Calculated properties

Task: estimate the MACE-MPA-0 (machine-learned potential) result for TaVCo2 [P21/m].
Answer: Voigt–Reuss–Hill shear modulus 45.34 GPa, Young's modulus (Voigt–Reuss–Hill average) 126.5 GPa, Poisson's ratio (Hill) 0.395, longitudinal sound velocity vl (polycrystalline) 4.857 km/s, vt (polycrystal) 2.020 km/s and ΘD (elastic) 288.9 K

Task: estimate the DFT (PBEsol) result for RbCoCrF6 [P312].
Answer: Voigt–Reuss–Hill shear modulus 12.16 GPa, Young's modulus (Voigt–Reuss–Hill average) 33.03 GPa, C11 71.51 GPa, C12 38.65 GPa, C13 24.83 GPa and C33 44.76 GPa

Q: What does MACE-MPA-0 (machine-learned potential) give for trigonal Ba3ScSn2O9 [P-3m1, trigonal]?
A: The Voigt–Reuss–Hill shear modulus is 66.89 GPa, the Young's modulus (Voigt–Reuss–Hill average) is 170.6 GPa, the C11 is 213.5 GPa, the C12 is 80.27 GPa, the C13 is 85.30 GPa and the C33 is 211.5 GPa.

Q: What does PET-OMat-S (machine-learned potential) give for Nb4Mo2Si3Ge [Imma]?
A: The Voigt–Reuss–Hill shear modulus is 104.9 GPa, the Young's modulus (Voigt–Reuss–Hill average) is 266.8 GPa, the highest Γ-point phonon frequency of the simulation cell is 446.8 1/cm, the energy relative to the Amm2 ordering is 2.773 meV/atom, the Poisson's ratio (Hill) is 0.272 and the longitudinal sound velocity vl (polycrystalline) is 6.645 km/s.

Task: estimate the PET-OMat-S (machine-learned potential) result for Na2NiS2 [Ibam] (remark: not the ground state).
Answer: Voigt–Reuss–Hill shear modulus 15.56 GPa, Young's modulus (Voigt–Reuss–Hill average) 40.83 GPa, Poisson's ratio (Hill) 0.312, longitudinal sound velocity vl (polycrystalline) 4.490 km/s, vt (polycrystal) 2.348 km/s and ΘD (elastic) 288.8 K

Q: What does PET-OMAD-S (machine-learned potential) give for cubic ReSTe [F-43m, cubic]?
A: The Voigt–Reuss–Hill shear modulus is 38.39 GPa, the Young's modulus (Voigt–Reuss–Hill average) is 100.1 GPa, the C11 is 123.1 GPa, the C12 is 66.28 GPa, the C44 is 46.94 GPa and the Poisson's ratio (Hill) is 0.304.

Q: What does MACE-MPA-0 (machine-learned potential) give for CaSnTeO6 [P312]?
A: The Voigt–Reuss–Hill shear modulus is 48.83 GPa, the Young's modulus (Voigt–Reuss–Hill average) is 125.2 GPa, the C11 is 222.1 GPa, the C12 is 100.5 GPa, the C13 is 50.36 GPa and the C33 is 103.3 GPa.

Q: What does SevenNet-l3i5 (machine-learned potential) give for RuZn [Pm-3m]?
A: The Voigt–Reuss–Hill shear modulus is 33.60 GPa, the Young's modulus (Voigt–Reuss–Hill average) is 94.50 GPa and the Poisson's ratio (Hill) is 0.406.

Task: estimate the PET-OMat-S (machine-learned potential) result for orthorhombic Sn2PbCdSe4 [Cmmm, orthorhombic].
Answer: Voigt–Reuss–Hill shear modulus 21.63 GPa, Young's modulus (Voigt–Reuss–Hill average) 56.67 GPa, Poisson's ratio (Hill) 0.310, longitudinal sound velocity vl (polycrystalline) 3.443 km/s, vt (polycrystal) 1.806 km/s and ΘD (elastic) 199.7 K

Task: estimate the PET-OMat-S (machine-learned potential) result for orthorhombic ordered Cd0.5Hg0.5Se0.25Te0.75 [Ima2, orthorhombic].
Answer: Voigt–Reuss–Hill shear modulus 12.92 GPa, Young's modulus (Voigt–Reuss–Hill average) 34.55 GPa, highest Γ-point phonon frequency of the simulation cell 153.3 1/cm, energy relative to the Amm2 ordering 5.661 meV/atom, Poisson's ratio (Hill) 0.337 and longitudinal sound velocity vl (polycrystalline) 2.859 km/s

Task: estimate the PET-OMat-S (machine-learned potential) result for monoclinic BaLaFeSnO6 [Pc, monoclinic] (keeping the SrLaFeSnO6 lattice).
Answer: Voigt–Reuss–Hill shear modulus 73.06 GPa, Young's modulus (Voigt–Reuss–Hill average) 191.7 GPa, Poisson's ratio (Hill) 0.312, longitudinal sound velocity vl (polycrystalline) 6.227 km/s, vt (polycrystal) 3.256 km/s and ΘD (elastic) 459.1 K

Task: estimate the PET-OMat-S (machine-learned potential) result for PbGeAs2 [Fdd2] (remark: doubtful: it relaxed to a cell whose proportions differ from the given one's by over 8%).
Answer: Voigt–Reuss–Hill shear modulus 19.64 GPa, Young's modulus (Voigt–Reuss–Hill average) 50.36 GPa, Poisson's ratio (Hill) 0.282, longitudinal sound velocity vl (polycrystalline) 3.141 km/s, vt (polycrystal) 1.731 km/s and ΘD (elastic) 190.9 K